Calculated properties

orthorhombic LaV3O9 [C2221] was studied in r2SCAN meta-GGA, where its gap slope with pressure equals 6.5 meV/GPa, its calculated gap slope with log volume equals -0.24 eV, its calculated least direct gap slope with log volume equals -0.49 eV and its hydrostatic bulk modulus equals 36.7 GPa.
hexagonal Cs3Ru2Cl9 [P63/mmc] was studied in r2SCAN+rVV10, where its gap slope with pressure equals -21.3 meV/GPa, its calculated gap slope with log volume equals 0.36 eV, its calculated least direct gap slope with log volume equals 0.33 eV and its hydrostatic bulk modulus equals 17.0 GPa.
Within r2SCAN+rVV10, α-lithium amidoborane (LiBNH5) is found to have a gap slope with pressure of 33.1 meV/GPa, a calculated gap slope with log volume of -0.69 eV, a calculated least direct gap slope with log volume of -1.27 eV and a hydrostatic bulk modulus of 20.9 GPa.
Within r2SCAN meta-GGA, tetragonal KO3 [I4/mcm] is found to have a gap slope with pressure of -12.3 meV/GPa, a calculated gap slope with log volume of 0.27 eV, a calculated least direct gap slope with log volume of 0.24 eV, a log moment slope with log volume of 0.05 and a hydrostatic bulk modulus of 22.3 GPa.
Within r2SCAN meta-GGA, ZnGa2TeO6 [C2/c] is found to have a gap slope with pressure of 9.7 meV/GPa, a calculated gap slope with log volume of -1.04 eV and a hydrostatic bulk modulus of 107 GPa.
B6O [Cmcm] was studied in r2SCAN meta-GGA, where its gap slope with pressure equals 11.0 meV/GPa, its calculated gap slope with log volume equals -2.56 eV, its calculated least direct gap slope with log volume equals -2.46 eV and its hydrostatic bulk modulus equals 234 GPa. Experimentally, B6O (R-3m) has a bulk modulus of 228 GPa.
orthorhombic AgBiPdS3 [P212121] was studied in r2SCAN meta-GGA, where its gap slope with pressure equals 51.4 meV/GPa, its calculated gap slope with log volume equals -1.54 eV, its calculated least direct gap slope with log volume equals -1.61 eV and its hydrostatic bulk modulus equals 29.9 GPa.
rhombohedral Sr2InRh3O8 [R3m] was studied in r2SCAN meta-GGA, where its gap slope with pressure equals 7.7 meV/GPa, its calculated gap slope with log volume equals -0.98 eV, its calculated least direct gap slope with log volume equals -0.98 eV and its hydrostatic bulk modulus equals 126 GPa.
triclinic C9H10Cl2CuN2 [P-1] was studied in r2SCAN+rVV10, where its gap slope with pressure equals -26.8 meV/GPa, its calculated gap slope with log volume equals 0.35 eV, its calculated least direct gap slope with log volume equals 0.25 eV and its hydrostatic bulk modulus equals 12.9 GPa.
Within r2SCAN meta-GGA, monoclinic PrAs2 [P21/c] (remark: 4f levels left out) is found to have a gap slope with pressure of -14.2 meV/GPa, a calculated gap slope with log volume of 0.99 eV, a calculated least direct gap slope with log volume of 0.92 eV and a hydrostatic bulk modulus of 69.7 GPa.
orthorhombic NdScO3 [Pnma] was studied in r2SCAN meta-GGA (remark: 4f levels left out), where its gap slope with pressure equals 11.7 meV/GPa, its calculated gap slope with log volume equals -2.03 eV, its calculated least direct gap slope with log volume equals -2.03 eV and its hydrostatic bulk modulus equals 174 GPa.
Within r2SCAN+rVV10, monoclinic Ba2SnSbP [P21/m] is found to have a gap slope with pressure of -13.5 meV/GPa, a calculated gap slope with log volume of 0.38 eV, a calculated least direct gap slope with log volume of 0.40 eV and a hydrostatic bulk modulus of 28.4 GPa.
C16H30N4O2S2 [P-1] was studied in r2SCAN+rVV10, where its gap slope with pressure equals -62.4 meV/GPa, its calculated gap slope with log volume equals 0.81 eV, its calculated least direct gap slope with log volume equals 0.67 eV and its hydrostatic bulk modulus equals 12.9 GPa.
Within r2SCAN+rVV10, monoclinic C8H11ClCoN3O5P [C2/m] is found to have a gap slope with pressure of -30.4 meV/GPa, a calculated gap slope with log volume of 0.64 eV, a calculated least direct gap slope with log volume of 0.62 eV, a log moment slope with log volume of -0.01 and a hydrostatic bulk modulus of 21.0 GPa.
tetragonal Ba4SnTe5 [I4] was studied in r2SCAN+rVV10, where its gap slope with pressure equals -76.5 meV/GPa, its calculated gap slope with log volume equals 2.42 eV, its calculated least direct gap slope with log volume equals 2.19 eV and its hydrostatic bulk modulus equals 31.7 GPa.
Within r2SCAN meta-GGA, LiNd2OsO6 [P21/c] (remark: 4f levels left out; 4f moments left out) is found to have a gap slope with pressure of -17.2 meV/GPa, a calculated gap slope with log volume of 2.09 eV, a calculated least direct gap slope with log volume of 2.09 eV, a log moment slope with log volume of 0.13 and a hydrostatic bulk modulus of 122 GPa.
monoclinic K2CoP4O12 [Cc] was studied in r2SCAN+U, where its gap slope with pressure equals -15.8 meV/GPa, its calculated gap slope with log volume equals 0.61 eV, its calculated least direct gap slope with log volume equals 0.60 eV, its log moment slope with log volume equals 0.00 and its hydrostatic bulk modulus equals 38.5 GPa.
triclinic Mn2NbV3(PO4)6 [P1] was studied in r2SCAN+U, where its gap slope with pressure equals -18.4 meV/GPa, its calculated gap slope with log volume equals 2.49 eV, its calculated least direct gap slope with log volume equals 2.53 eV, its log moment slope with log volume equals 0.10 and its hydrostatic bulk modulus equals 135 GPa.
ilmenite-type NaMnCl3 was studied in r2SCAN+U, where its gap slope with pressure equals -49.3 meV/GPa, its calculated gap slope with log volume equals 1.54 eV, its calculated least direct gap slope with log volume equals 1.48 eV, its log moment slope with log volume equals 0.01 and its hydrostatic bulk modulus equals 31.1 GPa.
orthorhombic IrGeP [Pmn21] was studied in r2SCAN meta-GGA, where its gap slope with pressure equals -6.9 meV/GPa, its calculated gap slope with log volume equals 1.24 eV, its calculated least direct gap slope with log volume equals -1.58 eV and its hydrostatic bulk modulus equals 181 GPa.
Within r2SCAN+rVV10, monoclinic CH3O3PSn [P21/c] is found to have a gap slope with pressure of -82.1 meV/GPa, a calculated gap slope with log volume of 1.36 eV, a calculated least direct gap slope with log volume of 1.36 eV and a hydrostatic bulk modulus of 16.6 GPa.
Within r2SCAN+rVV10, orthorhombic Rb2AgI3 [Pnma] is found to have a gap slope with pressure of 76.9 meV/GPa, a calculated gap slope with log volume of -1.15 eV, a calculated least direct gap slope with log volume of -1.04 eV and a hydrostatic bulk modulus of 15.0 GPa.
CH2CoO3 [R-3] was studied in r2SCAN+U+rVV10, where its gap slope with pressure equals -111 meV/GPa, its calculated gap slope with log volume equals 2.57 eV, its calculated least direct gap slope with log volume equals 2.58 eV, its log moment slope with log volume equals 0.03 and its hydrostatic bulk modulus equals 23.1 GPa.
Within r2SCAN+U, SrCr2(P2O7)2 [P-1] is found to have a gap slope with pressure of 38.6 meV/GPa, a calculated gap slope with log volume of -3.01 eV, a calculated least direct gap slope with log volume of -2.40 eV, a log moment slope with log volume of 0.03 and a hydrostatic bulk modulus of 77.8 GPa.